Computed values

Ca2CuAuO4 [P4/mmm] / HSE (remark: without LO-TO splitting) / ω_max(Γ) 826 cm^-1